At the optB88-vdW level, gamma-indium monoselenide [R3m, no. 160] (ε_[0001] = +1%, uniaxial) shows a wavenumber of the lowest-lying optical phonon at the Brillouin zone centre (negative if imaginary) of 43.34 1/cm.
At the r²SCAN level, Pt₃NiAl₄ [R3, no. 146] shows a wavenumber of the lowest-lying optical phonon at the Brillouin zone centre (negative if imaginary) of 99.09 1/cm.
At the SevenNet-l3i5 (machine-learned potential) level, Rb₆ClBr₅ [C2/m, no. 12] shows a wavenumber of the lowest-lying optical phonon at the Brillouin zone centre (negative if imaginary) of 24.72 1/cm.
According to PBE+D3(BJ), wurtzite indium nitride [P6₃mc, no. 186] (+2.25% shear, axes [112̄0] and [0001]) has a wavenumber of the lowest-lying optical phonon at the Brillouin zone centre (negative if imaginary) of 78.51 1/cm.
According to r²SCAN, a sheet of NiPS3 (remark: doubtful) has a wavenumber of the lowest-lying optical phonon at the Brillouin zone centre (negative if imaginary) of 101.8 1/cm.
According to GGA-PBEsol, MgZnO2 [P3m1] (+1.5% biaxial strain in the (0001) plane, other dimensions held) has a wavenumber of the lowest-lying optical phonon at the Brillouin zone centre (negative if imaginary) of 133.1 1/cm and a ⟨ε∞⟩ of 3.862.
According to PET-OMAD-S (machine-learned potential), a two-dimensional crystal of WTeS has a wavenumber of the lowest-lying optical phonon at the Brillouin zone centre (negative if imaginary) of 90.21 1/cm.
At the CHGNet 0.3.0 (machine-learned potential) level, yuanjiangite (AuSn) shows a wavenumber of the lowest-lying optical phonon at the Brillouin zone centre (negative if imaginary) of 13.44 1/cm.
At the GGA-PBEsol level, SrCa₃F₈ [Pm3̄m, no. 221] (ε_[111] = +3%, uniaxial) shows a wavenumber of the lowest-lying optical phonon at the Brillouin zone centre (negative if imaginary) of 102.0 1/cm, a ⟨ε∞⟩ of 2.300, a static refractive index n(0) averaged over directions of 1.517 and a ne − no of -0.006.
According to PET-MAD-S 1.6 (machine-learned potential), wurtzite zinc oxide (ε_[112̄0] = +0.5%, uniaxial) has a wavenumber of the lowest-lying optical phonon at the Brillouin zone centre (negative if imaginary) of 92.90 1/cm.
At the GGA-PBEsol level, InCuGa₂O₄ [P6̄m2, no. 187] shows a wavenumber of the lowest-lying optical phonon at the Brillouin zone centre (negative if imaginary) of 43.65 1/cm.
According to GGA-PBEsol, trigonal Te [P3221] (+1.6% uniaxial strain along [1-100], other dimensions held) has a wavenumber of the lowest-lying optical phonon at the Brillouin zone centre (negative if imaginary) of 79.44 1/cm.
At the PET-OMAD-S (machine-learned potential) level, Ru₂Nb₃N₅ [R3̄m, no. 166] shows a wavenumber of the lowest-lying optical phonon at the Brillouin zone centre (negative if imaginary) of 68.51 1/cm.
At the GGA-PBE level, In₂GaPSb₂ [Imm2, no. 44] (+3.6% shear, axes [100] and [001]) shows a wavenumber of the lowest-lying optical phonon at the Brillouin zone centre (negative if imaginary) of 39.38 1/cm.
At the WC level, TaNbC₂ [P4/mmm, no. 123] (uniaxially strained by +1.5% along [110], zero transverse strain) shows a wavenumber of the lowest-lying optical phonon at the Brillouin zone centre (negative if imaginary) of 172.5 1/cm.
At the PET-MAD-S 1.6 (machine-learned potential) level, CsKF₂ [P4/mmm, no. 123] (fixed CsRbF₂ cell) shows a wavenumber of the lowest-lying optical phonon at the Brillouin zone centre (negative if imaginary) of -57.23 1/cm.
At the PBE+D3(BJ) level, TiSnS₃Se [P3m1, no. 156] shows a wavenumber of the lowest-lying optical phonon at the Brillouin zone centre (negative if imaginary) of 31.25 1/cm.
According to SevenNet-0 (machine-learned potential), Fe₂CoPd [P6̄m2, no. 187] has a wavenumber of the lowest-lying optical phonon at the Brillouin zone centre (negative if imaginary) of 42.15 1/cm.
At the rev-vdW-DF2 level, Si₃H [P3̄m1, no. 164] (biaxial ε∥ = -2%, (0001) plane) shows a wavenumber of the lowest-lying optical phonon at the Brillouin zone centre (negative if imaginary) of 74.39 1/cm.
According to PET-OMat-S (machine-learned potential), Hf₃MoSi₄ [Pm, no. 6] has a wavenumber of the lowest-lying optical phonon at the Brillouin zone centre (negative if imaginary) of 115.4 1/cm.
According to GGA-PBEsol, AlGaCO [R3m, no. 160] (at p = 5 GPa) has a wavenumber of the lowest-lying optical phonon at the Brillouin zone centre (negative if imaginary) of 142.7 1/cm.
According to SevenNet-0 (machine-learned potential), Mo₂NbN₃ [P6̄, no. 174] has a wavenumber of the lowest-lying optical phonon at the Brillouin zone centre (negative if imaginary) of -85.19 1/cm.
In the lab, unstrained LiNbO3 (R3c) shows an electronic permittivity of 4.5 (single crystal, at 1060 nm, square of refractive index at 1.06 um) and a refractive index of 2.29 (at 600 nm). At the GGA-PBEsol level, ferroelectric lithium niobate [R3c, no. 161] (ε_[11̄00] = -3%, uniaxial) shows a wavenumber of the lowest-lying optical phonon at the Brillouin zone centre (negative if imaginary) of 153.2 1/cm, a ⟨ε∞⟩ of 5.446 and a static refractive index n(0) averaged over directions of 2.334.
At the PET-MAD-S 1.6 (machine-learned potential) level, TiGe [P63/mmc] shows a wavenumber of the lowest-lying optical phonon at the Brillouin zone centre (negative if imaginary) of 94.70 1/cm.
At the PET-OMat-S (machine-learned potential) level, MnFe₂Pd₃ [P2/m, no. 10] shows a wavenumber of the lowest-lying optical phonon at the Brillouin zone centre (negative if imaginary) of 56.88 1/cm.
According to DFT-LDA, In₂PAs [P4̄m2, no. 115] (uniaxially strained by +4.5% along [001], zero transverse strain) has a wavenumber of the lowest-lying optical phonon at the Brillouin zone centre (negative if imaginary) of 60.73 1/cm.
According to GGA-PBEsol, potassium hexafluororhodate(IV) [P3̄m1, no. 164] has a wavenumber of the lowest-lying optical phonon at the Brillouin zone centre (negative if imaginary) of 55.87 1/cm.
According to MACE-MPA-0 (machine-learned potential), a two-dimensional crystal of HfZrSn₂Se₈ (uniaxial ΔL/L0 = -1.2% along the in-plane direction orthogonal to a shortest lattice vector) has a wavenumber of the lowest-lying optical phonon at the Brillouin zone centre (negative if imaginary) of 37.63 1/cm.
According to PET-OMAD-S (machine-learned potential), ScGe2TaS6 [Fm-3m] has a wavenumber of the lowest-lying optical phonon at the Brillouin zone centre (negative if imaginary) of -200.2 1/cm.
At the WC level, aluminum diboride [P6/mmm, no. 191] (biaxial ε∥ = +1.5%, (101̄0) plane) shows a wavenumber of the lowest-lying optical phonon at the Brillouin zone centre (negative if imaginary) of 273.4 1/cm.
According to PET-OMAD-S (machine-learned potential), SnH [P4₂/mmc, no. 131] (remark: doubtful: it relaxed to a cell whose proportions differ from the given one's by over 8%) has a wavenumber of the lowest-lying optical phonon at the Brillouin zone centre (negative if imaginary) of -408.7 1/cm.
According to GGA-PBE, SnPb₂S₃ [Immm, no. 71] (biaxial ε∥ = +4.5%, (001) plane) has a wavenumber of the lowest-lying optical phonon at the Brillouin zone centre (negative if imaginary) of -111.7 1/cm.